DFT results

Compound, Space group, Theory, Result, lab value
orthorhombic SnGeTi2O8, Pmmm, DFT-PBEsol, mass density 5.418 g/cc; mean distance to the closest neighbouring atom 1.946 Å; a-axis lattice constant 2.983 Å; b 6.526 Å; lattice constant c 6.536 Å; mean nearest-neighbour (NN) distance of germanium for a coordination number of 6 1.932 Å, -
tetragonal ZrTiO4, I41/amd, DFT-PBE, mass density 4.474 g/cc; mean distance to the closest neighbouring atom 1.864 Å; a-axis lattice constant 6.848 Å; lattice constant c 6.428 Å; mean nearest-neighbour (NN) distance of titanium for a coordination number of 4 1.812 Å, "ZrTiO4 (orthorhombic, Pbcn): density = 5.15 g/cm³ (theoretical density from unit cell)"
Lu2Si4TaNbO16, P-4m2, DFT-PBE, mass density 6.279 g/cc; mean distance to the closest neighbouring atom 1.720 Å; a-axis lattice constant 6.634 Å; lattice constant c 5.962 Å; mean nearest-neighbour (NN) distance of niobium for a coordination number of 8 2.141 Å; mean nearest-neighbour (NN) distance of tantalum for a coordination number of 8 2.136 Å, -
monoclinic Zn2CdSn3O6, Cm, DFT-PBEsol, "mass density 5.730 g/cc; mean distance to the closest neighbouring atom 2.094 Å; a-axis lattice constant 14.21 Å; b 5.435 Å; lattice constant c 5.283 Å; ∠(a, c) of the conventional cell 99.04 °", -
cubic ZnCdIn4S8, F-43m, DFT (r2SCAN), mass density 4.727 g/cc; mean distance to the closest neighbouring atom 2.504 Å; a-axis lattice constant 10.79 Å; mean nearest-neighbour (NN) distance of zinc for a coordination number of 4 2.419 Å; mean nearest-neighbour (NN) distance of cadmium for a coordination number of 4 2.510 Å, -
cubic Sn3PbSe4, Pm-3m, DFT-PBEsol, mass density 6.849 g/cc; mean distance to the closest neighbouring atom 2.987 Å; a-axis lattice constant 5.974 Å; mean nearest-neighbour (NN) distance of lead for a coordination number of 6 2.987 Å; mean nearest-neighbour (NN) distance of tin for a coordination number of 6 2.987 Å, -
Pt2Cu2TeS3, I4/mmm, DFT (r2SCAN), mass density 9.232 g/cc; mean distance to the closest neighbouring atom 2.510 Å; a-axis lattice constant 5.088 Å; lattice constant c 10.30 Å; mean nearest-neighbour (NN) distance of tellurium for a coordination number of 6 2.595 Å; mean nearest-neighbour (NN) distance of sulfur for a coordination number of 6 2.542 Å, -
monoclinic PbSnSeS, C2, DFT (LDA), "mass density 7.096 g/cc; mean distance to the closest neighbouring atom 2.831 Å; a-axis lattice constant 8.294 Å; b 8.391 Å; lattice constant c 7.175 Å; ∠(a, c) of the conventional cell 125.0 °", -